DFT results

O vacancy with added H and OH near the interface of SiO2 on Si(001) (model 2), d_int = 0.8 Å (in Si, from interface #1); HISS (remark: one site in one model; one charge is only metastable; a lower structure may be missing; its rebonding leaves an atom further out short of a bond; the same calculation in HSE06 missed its lab check); E(0/-1) − E_V, with E_V of Si 3.64 eV; E(0/-2) − E_V, with E_V of Si 2.67 eV; E(-1/-2) − E_V, with E_V of Si 1.70 eV
single Si vacancy in the near-interface region of Si2N2O on (001)-oriented Si, 9.0 Å from interface 2 into the Si, bonded to 4 Si atoms; HSE06 (remark: one site in one model; one charge is only metastable; a nearby site is lower; a lower state of another sort isn't counted; this method missed its lab check); E(+2/+1) − E_V, with E_V of Si -0.04 eV; separation of the Si conduction-band bottom from the +2/+1 charge-state transition level, E_CBM − ε 1.17 eV; E(+2/+1) − E_V, with E_V of amorphous Si2N2O 1.77 eV; (+2/+1) charge transition level below the CBM of amorphous Si2N2O 3.24 eV
a Si vacancy near the interface of Si3N4 on Si(001), 3.8 Å into the Si from interface 1, at a site bonded to 4 Si; TASK (remark: one site in one model; the defect moves or rebonds away from this site; includes a wider rearrangement of the stack; the carrier is trapped on other atoms nearby; its rebonding leaves an atom further out short of a bond; not converged with the cell's size; the same calculation in HSE06 missed its lab check); E(0/-1) − E_V, with E_V of Si 0.49 eV
interstitial H near the interface of HfO2/SiO2 on Si(110), 0.1 Å into the Si from interface 1, the upper (110) face of Si against SiO2, bonded to 1 O at charge +1, bonded to 1 Si at charge -1; HSE06 (remark: one site in one model; a metastable level; its rebonding leaves an atom further out short of a bond; this method missed its lab check); E(0/-1) − E_V, with E_V of Si 0.92 eV; separation of the Si conduction-band bottom from the 0/-1 charge-state transition level, E_CBM − ε 0.21 eV; E(0/-1) − E_V, with E_V of amorphous SiO2 4.45 eV; (0/-1) charge transition level below the CBM of amorphous SiO2 3.02 eV; E(0/-1) − E_V, with E_V of amorphous HfO2 3.77 eV; (0/-1) charge transition level below the CBM of amorphous HfO2 1.78 eV
a Si vacancy near the interface of Al2O3 on Si(001), 4.6 Å into the Si from interface 2, the lower (001) face of Si against Al2O3, at a site bonded to 4 Si; HISS (remark: one site in one model; a nearby site is lower; a lower state of another sort isn't counted; the same calculation in HSE06 missed its lab check); E(0/-1) − E_V, with E_V of Si 0.93 eV
complex of hydrogen with silicon-site phosphorus close to where HfO2 meets (001)-oriented Si, 0.4 Å deep in Si, interface 1, top HfO2/Si(001) interface; r2SCAN (remark: one site in one model; one charge is only metastable; the passivant doesn't stay bonded at the defect; includes a wider rearrangement of the stack; the same calculation in HSE06 missed its lab check); E(+2/+1) − E_V, with E_V of Si 0.86 eV; E(+1/0) − E_V, with E_V of Si -0.79 eV; E(0/-1) − E_V, with E_V of Si 1.95 eV; E(-1/-2) − E_V, with E_V of Si -1.25 eV
Si4O5N2/Si(001) interface, Si dangling bond (backed by three Si, a model of the Pb1 centre) with added S near the interface, d_int = 1.1 Å (in Si, from interface #2); HISS (remark: one site in one model; a lower structure may be missing; the passivant also bonds to other atoms; the same calculation in HSE06 missed its lab check); E(+1/0) − E_V, with E_V of Si 0.74 eV; E(0/-1) − E_V, with E_V of Si 1.05 eV
vacant O site near the interface of the Hf0.5Zr0.5O2/SiO2 stack on the (001) face of Si, 0.6 Å into the amorphous SiO2 from interface 2, the first interface of SiO2 with Hf0.5Zr0.5O2, at a site bonded to 2 Si; TASK (remark: one site in one model; a metastable level in HSE06; the carrier is trapped on other atoms nearby; not converged with the cell's size; the same calculation in HSE06 missed its lab check); E(+2/+1) − E_V, with E_V of Si 0.82 eV